Calculated properties

| Crystal | Space group | System | Theory | Remark | Result |
|---|---|---|---|---|---|
| Hg3Zn2Se5 | Cm | Bi substituting for Hg (site 2 of 3), 1 in 9 | MS-B86bl | doubtful: it includes the strain energy of another functional's geometry | substitution energy E_sub 0.79 eV |
| Al3In5Sb8 | Amm2 | Se_Sb center (site 4 of 6), 1 in 16 | r²SCAN+D3(BJ) | doubtful: it includes the strain energy of another functional's geometry | substitution energy E_sub -0.09 eV |
| ullmannite-type IrSbSe | - | - | DFT (r2SCAN) | - | V/N 20.2 Å³/atom |
| Nb3C2 | P4/mbm | - | hybrid DFT (HSE06) | - | E_f -0.30 eV per atom |
| (11-20) ZnCd2SSe2 surface | P3m1 | 10.3 Å film | r²SCAN+D4 | - | electron affinity χ 4.08 eV |
| Hf5Co2Au | I4/mcm | neutral Hf-on-Co antisite, 32-atom cell | hybrid DFT (HSE06) | - | electronic density of states near the Fermi level (within about 0.4 eV) 0.639 states/eV per atom |
| In4Cu4TeSe3S4 | P1 | - | hybrid DFT (HSE06) | - | E_f -0.54 eV per atom |
| MnYSiN | - | thin (100)-oriented layer, about 7 Å thick (on the ordered crystal's own axes), with Ni for the outermost Mn | DFT (PBEsol) | - | ⟨dNN⟩ 2.024 Å; thickness d from the bottommost to the topmost atom 5.673 Å; distance from a substituent to the closest unsubstituted atom of the slab 2.240 Å |
| (001) HfBaSe3 surface | Cmcm | 7.8 Å film | DFT (r2SCAN) | - | electron affinity χ 3.20 eV |
| GaSe2 | P-1 | 2D slab, 4 layers | DFT (LDA) | doubtful: the gap is so narrow that the bands may be inverted | orientationally averaged effective hole mass (harmonic average) 1.033 m₀ |
| (11-20) Cd2MgS2Te surface | P3m1 | 8.5 Å film | DFT (r2SCAN) | - | ionization energy 5.77 eV |
| CuAuZr | P-6m2 | - | DFT (PBEsol) | - | V/N 16.4 Å³/atom |
| (101) InAu2Mg3 surface | P4/mmm | 12.5 Å film | r²SCAN+D3(BJ)-ATM | - | electronic density of states near the Fermi level (within about 0.2 eV) 0.321 states/eV per atom |
| (110) NiInGe surface | F-43m | 4.2 Å film | DFT (LDA) | - | electronic density of states near the Fermi level (within about 0.2 eV) 0.573 states/eV per atom |
| Be12Au | I4/mmm | Cd substituting for Au, 1 in 4 | DFT (r2SCAN) | - | substitution energy E_sub 1.33 eV |
| AgCr2Se4 | I4_1/amd | - | vdW-DF-C09 | - | electronic density of states near the Fermi level (within about 0.4 eV) 0.398 states/eV per atom; spin polarisation of the electronic states near the Fermi level 62.37 %; largest atomic spin magnetic moment 2.778 Bohr magnetons |